GGA-PBE run on GeTe2 (germanium ditelluride), 2D form finished: mean nearest-neighbour (NN) spacing = 2.629 angstrom, vertical height h between the lowest and highest atoms = 3.353 angstrom, a = 4.051 angstrom, average nearest-neighbor distance at the 2-coordinate Te site = 2.629 angstrom
PBE+D3(BJ) run on Bi4AsTe4Cl (No. 12), -3% biaxial strain in the (100) plane, other dimensions held finished: mean nearest-neighbour (NN) spacing = 2.994 angstrom, minimum first-shell coordination distance d_min of As = 2.975 angstrom, maximum distance from As to its first-shell neighbors = 2.979 angstrom
PBE+D3(BJ) run on ZnCdAsBr (No. 160), on the lattice of CdZnAsI finished: mean nearest-neighbour (NN) spacing = 2.528 angstrom, average nearest-neighbor distance at the 3-coordinate Br site = 2.811 angstrom
GGA-PBEsol run on Ni3Pt (No. 47), +2.4% uniaxial strain along [010], other dimensions held finished: mean nearest-neighbour (NN) spacing = 2.485 angstrom, minimum first-shell coordination distance d_min of Ni = 2.427 angstrom, maximum distance from Ni to its first-shell neighbors = 2.681 angstrom
GGA-PBEsol run on CuW (No. 166), on the lattice of WNi finished: mean nearest-neighbour (NN) spacing = 2.646 angstrom, average nearest-neighbor distance at the 12-coordinate Cu site = 2.661 angstrom
PBE+D3(BJ) run on 2H-VSe2 (P63/mmc), on the lattice of TaSe2 finished: mean nearest-neighbour (NN) spacing = 2.524 angstrom, average nearest-neighbor distance at the 6-coordinate V site = 2.524 angstrom
DFT-LDA run on ordered Ba0.5Ca0.5SnO3 (No. 123), -2.4% biaxial strain in the (001) plane, other dimensions held finished: mean nearest-neighbour (NN) spacing = 2.141 angstrom, minimum first-shell coordination distance d_min of O = 1.972 angstrom, maximum distance from O to its first-shell neighbors = 2.052 angstrom
DFT-LDA run on GeBiSbS4, 2D form, +0.8% biaxial strain in its plane finished: mean nearest-neighbour (NN) spacing = 2.648 angstrom, vertical height h between the lowest and highest atoms = 9.725 angstrom, minimum first-shell coordination distance d_min of S = 2.486 angstrom, maximum distance from S to its first-shell neighbors = 2.969 angstrom
GGA-PBEsol run on Y2PtPdBi2 (R3m), +1.12% shear strain between [11-20] and [1-100] finished: mean nearest-neighbour (NN) spacing = 2.860 angstrom, minimum first-shell coordination distance d_min of Y = 2.859 angstrom, maximum distance from Y to its first-shell neighbors = 2.887 angstrom
GGA-PBE run on Ag2KPS4 (No. 121), on the lattice of KAg2SbS4 finished: mean nearest-neighbour (NN) spacing = 2.405 angstrom, average nearest-neighbor distance at the 4-coordinate P site = 2.093 angstrom
GGA-PBEsol run on Al2IrCo (No. 123), on the lattice of CoAgAl2 finished: mean nearest-neighbour (NN) spacing = 2.596 angstrom, average nearest-neighbor distance at the 12-coordinate Ir site = 2.732 angstrom
GGA-PBEsol run on ordered NiSe0.5Te0.5 (No. 187) finished: mean nearest-neighbour (NN) spacing = 2.521 angstrom, a = 3.826 angstrom, lattice parameter c = 5.127 angstrom, average nearest-neighbor distance at the 8-coordinate Ni site = 2.557 angstrom
GGA-PBEsol run on Ag2InGaSe4 (I-4), +2.4% biaxial strain in the (110) plane, other dimensions held finished: mean nearest-neighbour (NN) spacing = 2.535 angstrom, minimum first-shell coordination distance d_min of Ga = 2.468 angstrom, maximum distance from Ga to its first-shell neighbors = 2.476 angstrom
GGA-PBEsol run on SnSb2Te4, sheet, +2% biaxial strain in its plane finished: mean nearest-neighbour (NN) spacing = 3.052 angstrom, vertical height h between the lowest and highest atoms = 10.78 angstrom, minimum first-shell coordination distance d_min of Sb = 2.995 angstrom, maximum distance from Sb to its first-shell neighbors = 3.169 angstrom
GGA-PBEsol run on MoS2 (molybdenum disulphide), 2D form, on the lattice of MoSe2 finished: mean nearest-neighbour (NN) spacing = 2.421 angstrom, vertical height h between the lowest and highest atoms = 3.037 angstrom, average nearest-neighbor distance at the 3-coordinate S site = 2.421 angstrom
GGA-PBE run on SnTiSr2O6 (No. 83), on the lattice of Sr2HfSnO6 finished: mean nearest-neighbour (NN) spacing = 2.172 angstrom, average nearest-neighbor distance at the 6-coordinate Ti site = 2.029 angstrom
GGA-PBE run on TeP2 (No. 194), on the lattice of WP2 finished: mean nearest-neighbour (NN) spacing = 2.119 angstrom, average nearest-neighbor distance at the 6-coordinate Te site = 2.510 angstrom
r2SCAN meta-GGA run on WZrGe2Si2 (No. 5), on the lattice of TiWGe2Si2 finished: mean nearest-neighbour (NN) spacing = 2.529 angstrom, average nearest-neighbor distance at the 14-coordinate Zr site = 2.878 angstrom
GGA-PBE run on Ag2TlAsO4 (No. 121), on the lattice of KAg2AsO4 finished: mean nearest-neighbour (NN) spacing = 2.050 angstrom, average nearest-neighbor distance at the 8-coordinate Tl site = 2.979 angstrom
GGA-PBE run on GaSbSeTe2, 2D form finished: mean nearest-neighbour (NN) spacing = 2.846 angstrom, vertical height h between the lowest and highest atoms = 7.002 angstrom, a = 4.059 angstrom, average nearest-neighbor distance at the 6-coordinate Ga site = 2.837 angstrom
GGA-PBE run on Ir3Te5Se (No. 8), +1.6% biaxial strain in the (010) plane, other dimensions held finished: mean nearest-neighbour (NN) spacing = 2.642 angstrom, minimum first-shell coordination distance d_min of Ir = 2.578 angstrom, maximum distance from Ir to its first-shell neighbors = 2.775 angstrom
GGA-PBEsol run on TaAgCs2S4 (No. 70), +3% uniaxial strain along [001], other dimensions held finished: mean nearest-neighbour (NN) spacing = 2.630 angstrom, minimum first-shell coordination distance d_min of Ta = 2.290 angstrom, maximum distance from Ta to its first-shell neighbors = 2.290 angstrom
GGA-PBEsol run on MnFeCo2Ni4 (Pmm2), +1.5% shear strain between [010] and [001] finished: mean nearest-neighbour (NN) spacing = 2.440 angstrom, minimum first-shell coordination distance d_min of Mn = 2.454 angstrom, maximum distance from Mn to its first-shell neighbors = 2.513 angstrom
GGA-PBE run on La3AlC (Pm-3m), +3% biaxial strain in the (001) plane, other dimensions held finished: mean nearest-neighbour (NN) spacing = 2.859 angstrom, minimum first-shell coordination distance d_min of C = 2.601 angstrom, maximum distance from C to its first-shell neighbors = 2.679 angstrom